Simulation summary

Formula, Space group, Case, Theory, Remark, Result
MgZr2Pt4Zn, #166, -, r2SCAN, -, formation energy -0.97 eV per atom
MgTi3Co4, #166, -, PBEsol, -, lowest optical phonon at the zone centre (negative if imaginary) 145.8 cm⁻¹
MgTlO6Br, #149, on the lattice of MgTlO6I, r2SCAN, -, density of states within about 0.2 eV of the Fermi level 0.465 states/eV per atom; shear modulus (Hill average) 37.08 GPa; Young's modulus (Hill average) 98.75 GPa; elastic constant C11 193.3 GPa; elastic constant C12 76.35 GPa; elastic constant C13 49.48 GPa
TaCoAg, Cmcm, +1.6% uniaxial strain along [010], r2SCAN, -, lattice constant a 2.937 Å; lattice constant b 16.23 Å; lattice constant c 3.890 Å; density 12.46 g/cm³; mean distance to the nearest neighbour 2.523 Å; shortest distance from Ag to its first shell of neighbours 2.575 Å
Zr4BN3, #221, at 8 GPa, HSE06, -, theoretical band gap 0.00 eV
BaSrFe2O6, #123, spins 120° spiral, WC, doubtful, energy relative to the parallel start 35.52 meV per Fe atom
2H-WSe2, #194, +1.12% shear strain between [1-100] and [11-20], LDA, doubtful, electron effective mass 0.45 electron masses
C12H24MnN6O2S4, #14, at 4 GPa, HSE06+D3(BJ), -, magnetic moment 0.10 μB per atom